Task: estimate the dielectric-dependent range-separated hybrid r2SCAN result for an adatom of vanadium on free-standing monolayer 2H-WS2 (remark: a charge is only barely stable).
Answer: stable charge state at midgap Fermi level 1 e, upper limit of the stable charge-state range 2 e and minimum stable defect charge q_min 0.00 e